First-principles data

With r2SCAN, we obtain for MoNbZr₂N₄ (space group Pmm2) a ρ(300 K) of 61.7 micro-ohm cm.
Calculations on Al₂B₃N₅ (space group R3m) with DD-RSH-CAM yield a theoretical energy gap of 4.90 eV.